| Compound | Symmetry | System | Theory | Remark | Result |
|---|---|---|---|---|---|
| orthorhombic MoB | - | (111) top surface, current in that plane and perpendicular to [10-1], single crystal with fully diffuse surfaces | r2SCAN + a Boltzmann size-effect model | not checked against measurements; its bulk resistivity comes from a calculation that missed its lab check | thin-film resistivity at 295 K (5 nm thick) 20.0 μΩ cm; thin-film resistivity at 295 K (10 nm thick) 16.3 μΩ cm; thin-film resistivity at 295 K (20 nm thick) 14.3 μΩ cm |
| indium gallium oxide (amorphous, 3 In per 1 Ga) | - | O atom (bonded to 1 In and 2 Ga; to 2 In and 1 Ga without the defect; 2.91 Å from the defect) at interstitial H (charge -1; as a hydroxyl; nearest metals In at 2.6 Å, In at 2.6 Å, In at 2.7 Å, Ga at 2.8 Å and Ga at 2.9 Å) | r2SCAN | not checked against measurements; a learned potential made the glass; it may ionize in a larger cell; metals trap two of the electrons, and in HSE06 such forms are almost never as stable as charge +1; without the cell's charged background, about 0.2 eV higher per unit of positive charge; with the core hole its sign may differ | initial-state O 1s binding-energy shift (relative to its element's mean in the defect-free film) 0.07 eV; initial-state O 1s binding-energy shift (relative to the same atom without the defect) -0.24 eV |
| monoclinic HfO2 | P21/c | Al on Hf's site next to a vacancy of O, charge +2, spin 1/2, on the O site with 3 Hf at a mean 2.08 Å, about C1 symmetry, nucleus: Hf with 6 O at 2.02 to 2.18 Å, 2.13 Å from the atom with the most spin | HSE06 | - | net spin on the atom (in its Voronoi cell) -0.014 electrons; net s spin on the atom (in its PAW sphere) -0.001 electrons; net p spin on the atom (in its PAW sphere) -0.001 electrons; net d spin on the atom (in its PAW sphere) -0.014 electrons |
| gas-phase electron-impact dissociative ionization MoO2Br2 + e⁻ → Br⁺ + MoO2Br + 2e⁻ | - | - | PBE0-D3(BJ)//ωB97X-D3(BJ) | not checked against measurements | thermochemical threshold energy at 0 K 15.36 eV |